DFT-LDA run on Au3In (space group Pm-3m, #221), neutral native Au interstitial, supercell size: 32 atoms finished: density of states within about 0.4 eV of the Fermi level = 0.305 states/eV per atom
SCAN run on ZrCu2Si2 (space group Fmmm, #69) finished: density of states within about 0.4 eV of the Fermi level = 0.235 states/eV per atom